Computed values

Compound  Symmetry  System  Theory  Result
Ru6 Ta1 Ti5  Immm, No. 71  (001) surface plane, 19.5 Å thin film  HISS  computed band gap 0.00 eV
HfZn8  I4/mmm  (110) surface, 11.7 Å film  r2SCAN  mean distance to the nearest neighbour 2.665 Å; distance between the film's outermost nuclei 9.991 Å; shortest distance between two atoms 2.602 Å